Fe2Si (P-3m1)
functional: LDA (VWN)
net magnetic moment: 0.65 μB/atom

Ru2Co2Ni (P2/m), -3% biaxial strain in the (001) plane
functional: DFT-PBEsol
net magnetic moment: 0.70 μB/atom

Ba₂RuTlO₆ (barium ruthenium thallium oxide) (Fm3̄m, cubic)
functional: rSCAN
remark: not the ground state
net magnetic moment: 0.30 μB/atom

Gd₅In intermetallic (P4/mmm, tetragonal)
functional: HISS
remark: doubtful: it relaxed to a cell whose proportions differ from the given one's by over 8%
net magnetic moment: 6.74 μB/atom

KBaAgVSe₄ (I4̄, tetragonal)
functional: DFT-PBEsol
net magnetic moment: 0.12 μB/atom

Fe₂Pd₃Ag intermetallic (P4/mmm, tetragonal)
functional: HSEsol
net magnetic moment: 1.27 μB/atom

B2 TiCo, biaxial ε∥ = +1%, (110) plane
functional: DFT-PBEsol
net magnetic moment: 0.40 μB/atom

NiSc₂SiO₆ (R3̄, rhombohedral)
functional: DD-r2SCANH
net magnetic moment: 0.20 μB/atom

Cu₂NiSnO₄ (copper nickel tin oxide) (P2/m, monoclinic)
functional: TM
net magnetic moment: 0.25 μB/atom

NaDyS₂ (sodium dysprosium sulfide) (R3̄m, rhombohedral)
functional: LDA+U
net magnetic moment: 1.25 μB/atom

CoIn intermetallic (Pm3̄m, cubic)
functional: DFT (LDA)
net magnetic moment: 0.08 μB/atom

Ti₃RhCo₂ intermetallic (P4/mmm, tetragonal)
functional: DFT-HSE06
remark: doubtful
net magnetic moment: 0.42 μB/atom

Fe₂Pd₃Au intermetallic (P4/mmm, tetragonal)
functional: DFT (LDA)
net magnetic moment: 1.08 μB/atom

Ag3CeBi2 (P-3m1)
functional: DFT-HSE06
net magnetic moment: 0.17 μB/atom

VPt (Pm-3m)
functional: BLYP
net magnetic moment: 1.12 μB/atom

CaRuO₄ (calcium ruthenium oxide) (I4₁/a, tetragonal), +1% (001) biaxial strain, out-of-plane dimension fixed
functional: vdW-DF-cx
net magnetic moment: 0.00 μB/atom

FeIr₃ intermetallic (P2/m, monoclinic)
functional: DFT (LDA)
net magnetic moment: 0.00 μB/atom

TlErTe₂ (thallium erbium telluride) (R3̄m, rhombohedral)
functional: DFT-HSE06
remark: not the ground state; doubtful: the run may have ended in a false, metastable or unconverged electronic or spin state
net magnetic moment: 0.70 μB/atom

MnAl₂Te₄ (manganese aluminum telluride) (I4̄2m, tetragonal), sheared by +2.25% between the [001] and [110] axes
functional: DFT-r2SCAN
net magnetic moment: 0.00 μB/atom

Ba2RuBO6 (Fm-3m)
functional: rSCAN
remark: not the ground state
net magnetic moment: 0.30 μB/atom

Ba₂LaRuO₆ (barium lanthanum ruthenium oxide) (R3̄, rhombohedral), biaxial ε∥ = +1.5%, (0001) plane
functional: DFT-PBEsol
remark: not the ground state
net magnetic moment: 0.30 μB/atom

ScCo3Al4 (Im-3m)
functional: DFT-PBEsol
net magnetic moment: 0.07 μB/atom

Sr₂FeO₂F₂ (I4/mmm, tetragonal), uniaxial [110] strain of -3.6%, laterally clamped
functional: DFT-HSE06
net magnetic moment: 0.57 μB/atom

Gd₃ScO (gadolinium scandium oxide) (Pm3̄m, cubic)
functional: DFT (LDA)
remark: not the ground state
net magnetic moment: 4.27 μB/atom

hexagonal Mn3Ge (P63/mmc)
functional: WC
net magnetic moment: 2.01 μB/atom
measured: Mn3Ge (D0_22, I4/mmm): saturation moment per atom = 0.23 μB (298 K, composition Mn3.4Ge)

GdTeSe₂O (P4/nmm, tetragonal)
functional: LDA+U
net magnetic moment: 1.40 μB/atom

Mn₃ZnN antiperovskite
functional: DFT-PBEsol
remark: doubtful: two programs disagree under PBEsol
net magnetic moment: 0.75 μB/atom

NbFeNiIn intermetallic (Imm2, orthorhombic)
functional: MS-B86bl
net magnetic moment: 0.49 μB/atom

MnFeIn₂ intermetallic (P4/mmm, tetragonal)
functional: DFT (LDA)
net magnetic moment: 1.20 μB/atom

Sr₂Cr₃As₂O₂ (I4̄m2, tetragonal), 4 GPa
functional: DFT-PBEsol
net magnetic moment: 0.35 μB/atom

Sr₂PtCo₃ intermetallic (R3̄m, rhombohedral)
functional: DFT-HSE06
net magnetic moment: 0.85 μB/atom

MnW₂Co₃Pt₃Ni₃ (P1̄, triclinic)
functional: DFT-PBEsol
remark: doubtful: it relaxed to a cell whose proportions differ from the given one's by over 8%
net magnetic moment: 0.40 μB/atom